Simulation summary

* Mg3CrBr8 [C2/m]: r2SCAN+U+rVV10 shifted to the HSE06 gap computed E_onset − Eg 0.05 eV, direct optical absorption onset E_onset at 10 μm⁻¹ 6.01 eV, 589 nm absorption coefficient due to k-conserving transitions 0.00 per μm, maximum theoretical PV efficiency for a 0.5-micrometer-thick absorber (direct absorption only) 3.9 %
* FrLi2As [Pmmn]: r2SCAN+rVV10 shifted to the HSE06 gap computed E_onset − Eg 0.55 eV, direct optical absorption onset E_onset at 10 μm⁻¹ 2.10 eV, 589 nm absorption coefficient due to k-conserving transitions 10 per μm, maximum theoretical PV efficiency for a 0.5-micrometer-thick absorber (direct absorption only) 20.4 %
* CeThTiN4 [Cmcm]: r2SCAN shifted to the HSE06 gap computed E_onset − Eg 0.08 eV, direct optical absorption onset E_onset at 10 μm⁻¹ 1.28 eV, 589 nm absorption coefficient due to k-conserving transitions 24 per μm, maximum theoretical PV efficiency for a 0.5-micrometer-thick absorber (direct absorption only) 30.7 %
* MgZnSi2P4 [I-4]: r2SCAN shifted to the HSE06 gap computed E_onset − Eg 0.79 eV, direct optical absorption onset E_onset at 10 μm⁻¹ 3.26 eV, 589 nm absorption coefficient due to k-conserving transitions 0.00 per μm, maximum theoretical PV efficiency for a 0.5-micrometer-thick absorber (direct absorption only) 6.1 %
* BaSnS3 [C2/c]: r2SCAN+rVV10 shifted to the HSE06 gap computed E_onset − Eg 0.33 eV, direct optical absorption onset E_onset at 10 μm⁻¹ 2.87 eV, 589 nm absorption coefficient due to k-conserving transitions 3.8 per μm, maximum theoretical PV efficiency for a 0.5-micrometer-thick absorber (direct absorption only) 17.3 %
* GdAl22O34 [P-1]: r2SCAN shifted to the HSE06 gap computed E_onset − Eg 0.13 eV, direct optical absorption onset E_onset at 10 μm⁻¹ 8.07 eV, 589 nm absorption coefficient due to k-conserving transitions 0.00 per μm, maximum theoretical PV efficiency for a 0.5-micrometer-thick absorber (direct absorption only) 10.6 %
* Na2ZnPH [P2_1/m]: r2SCAN shifted to the HSE06 gap computed E_onset − Eg 0.50 eV, direct optical absorption onset E_onset at 10 μm⁻¹ 3.34 eV, 589 nm absorption coefficient due to k-conserving transitions 0.00 per μm, maximum theoretical PV efficiency for a 0.5-micrometer-thick absorber (direct absorption only) 7.8 %
* LaCuSnS3 [Cmcm]: r2SCAN shifted to the HSE06 gap computed E_onset − Eg 0.30 eV, direct optical absorption onset E_onset at 10 μm⁻¹ 2.89 eV, 589 nm absorption coefficient due to k-conserving transitions 0.00 per μm, maximum theoretical PV efficiency for a 0.5-micrometer-thick absorber (direct absorption only) 14.9 %
* Fe6O7F5 [C2]: r2SCAN+U shifted to the HSE06 gap computed E_onset − Eg 0.23 eV, direct optical absorption onset E_onset at 10 μm⁻¹ 2.21 eV, 589 nm absorption coefficient due to k-conserving transitions 4.0 per μm, maximum theoretical PV efficiency for a 0.5-micrometer-thick absorber (direct absorption only) 17.3 %
* Cu3ScO6 [Cmmm]: r2SCAN shifted to the HSE06 gap computed E_onset − Eg 0.04 eV, direct optical absorption onset E_onset at 10 μm⁻¹ 2.27 eV, 589 nm absorption coefficient due to k-conserving transitions 5.9 per μm, maximum theoretical PV efficiency for a 0.5-micrometer-thick absorber (direct absorption only) 25.9 %
* Ba2AgCo3F12 [C2/m]: r2SCAN+U shifted to the HSE06 gap computed E_onset − Eg 0.44 eV, direct optical absorption onset E_onset at 10 μm⁻¹ 5.99 eV, 589 nm absorption coefficient due to k-conserving transitions 0.00 per μm, maximum theoretical PV efficiency for a 0.5-micrometer-thick absorber (direct absorption only) 6.9 %
* YAu2O4 [C2/c]: r2SCAN shifted to the HSE06 gap computed E_onset − Eg 0.12 eV, direct optical absorption onset E_onset at 10 μm⁻¹ 2.03 eV, 589 nm absorption coefficient due to k-conserving transitions 31 per μm, maximum theoretical PV efficiency for a 0.5-micrometer-thick absorber (direct absorption only) 20.0 %
* LiTl3Te2Se6 [C2/m]: r2SCAN+rVV10 shifted to the HSE06 gap computed E_onset − Eg 0.30 eV, direct optical absorption onset E_onset at 10 μm⁻¹ 1.07 eV, 589 nm absorption coefficient due to k-conserving transitions 87 per μm, maximum theoretical PV efficiency for a 0.5-micrometer-thick absorber (direct absorption only) 7.4 %
* SrBiO3 [R-3]: r2SCAN shifted to the HSE06 gap computed E_onset − Eg 0.77 eV, direct optical absorption onset E_onset at 10 μm⁻¹ 2.10 eV, 589 nm absorption coefficient due to k-conserving transitions 13 per μm, maximum theoretical PV efficiency for a 0.5-micrometer-thick absorber (direct absorption only) 11.7 %
* Sr3LaZnRuO8 [Amm2]: r2SCAN shifted to the HSE06 gap computed E_onset − Eg 0.13 eV, direct optical absorption onset E_onset at 10 μm⁻¹ 2.93 eV, 589 nm absorption coefficient due to k-conserving transitions 0.00 per μm, maximum theoretical PV efficiency for a 0.5-micrometer-thick absorber (direct absorption only) 8.7 %
* Ba2LaWO6 [P2_1/c]: r2SCAN+U shifted to the HSE06 gap computed E_onset − Eg 0.72 eV, direct optical absorption onset E_onset at 10 μm⁻¹ 1.67 eV, 589 nm absorption coefficient due to k-conserving transitions 0.070 per μm, maximum theoretical PV efficiency for a 0.5-micrometer-thick absorber (direct absorption only) 7.8 %
* TlPdPaSe3 [Cmcm]: r2SCAN+rVV10 shifted to the HSE06 gap computed E_onset − Eg 0.37 eV, direct optical absorption onset E_onset at 10 μm⁻¹ 1.78 eV, 589 nm absorption coefficient due to k-conserving transitions 18 per μm, maximum theoretical PV efficiency for a 0.5-micrometer-thick absorber (direct absorption only) 21.9 %
* AgIn2Te3At [Cm]: r2SCAN shifted to the HSE06 gap + SOC computed E_onset − Eg 0.15 eV, direct optical absorption onset E_onset at 10 μm⁻¹ 2.04 eV, 589 nm absorption coefficient due to k-conserving transitions 12 per μm, maximum theoretical PV efficiency for a 0.5-micrometer-thick absorber (direct absorption only) 26.7 %
* Sr3La2UAs6 [C2/m]: r2SCAN+rVV10 shifted to the HSE06 gap computed E_onset − Eg 0.06 eV, direct optical absorption onset E_onset at 10 μm⁻¹ 1.58 eV, 589 nm absorption coefficient due to k-conserving transitions 36 per μm, maximum theoretical PV efficiency for a 0.5-micrometer-thick absorber (direct absorption only) 30.6 %
* Cs3PaU2As6 [C2/m]: r2SCAN+rVV10 shifted to the HSE06 gap computed E_onset − Eg 0.37 eV, direct optical absorption onset E_onset at 10 μm⁻¹ 1.56 eV, 589 nm absorption coefficient due to k-conserving transitions 32 per μm, maximum theoretical PV efficiency for a 0.5-micrometer-thick absorber (direct absorption only) 22.7 %
* SbAsTeSe2 [R3m]: r2SCAN+rVV10 shifted to the HSE06 gap computed E_onset − Eg 0.33 eV, direct optical absorption onset E_onset at 10 μm⁻¹ 1.15 eV, 589 nm absorption coefficient due to k-conserving transitions 66 per μm, maximum theoretical PV efficiency for a 0.5-micrometer-thick absorber (direct absorption only) 12.0 %
* KIrF5 [C2/c]: r2SCAN shifted to the HSE06 gap computed E_onset − Eg 0.03 eV, direct optical absorption onset E_onset at 10 μm⁻¹ 4.07 eV, 589 nm absorption coefficient due to k-conserving transitions 0.00 per μm, maximum theoretical PV efficiency for a 0.5-micrometer-thick absorber (direct absorption only) 6.2 %
* In2PoSe2 [I41md]: r2SCAN shifted to the HSE06 gap + SOC computed E_onset − Eg 0.08 eV, direct optical absorption onset E_onset at 10 μm⁻¹ 2.41 eV, 589 nm absorption coefficient due to k-conserving transitions 4.3 per μm, maximum theoretical PV efficiency for a 0.5-micrometer-thick absorber (direct absorption only) 28.8 %
* AgCuHgI4 [P222]: r2SCAN+rVV10 shifted to the HSE06 gap computed E_onset − Eg 0.02 eV, direct optical absorption onset E_onset at 10 μm⁻¹ 2.56 eV, 589 nm absorption coefficient due to k-conserving transitions 4.9 per μm, maximum theoretical PV efficiency for a 0.5-micrometer-thick absorber (direct absorption only) 28.0 %